DFT results

Compound	Case	Theory	Remark	Core-level Hf 4f7/2 binding energy (from the vacuum level of the adsorbate-free surface, calibrated to one measured line) [eV]
(-111)-oriented monoclinic HfO2 after surface hydroxylation (2.3 × 10¹⁴ terminal and 2.3 × 10¹⁴ bridging OH groups/cm²)	surface Hf atom (bonded to 6 O, and to O of the adsorbate; 1.8 Å below the adsorbate-free surface's top heavy atom; one of 2 alike) beside reacted BuPO3H2 (split into C4H10O3P (on Hf) and H (on O)), adsorbate coverage of 0.76 per nm²	PBEsol ΔSCF on r2SCAN+rVV10 geometries	its lab check passed, but had no case like this; its calibration, in a metal, may not carry over; other products may be lower; less sure for a transition metal in a compound	21.08